According to r²SCAN, Nb6AuAl [Pm-3] has a states at the Fermi level per eV per atom of its element (Nb 4d) of 1.51, a states at the Fermi level per eV per atom of its element (Au 5d) of 0.31 and a states at the Fermi level per eV per atom of its element (Al 3p) of 0.30.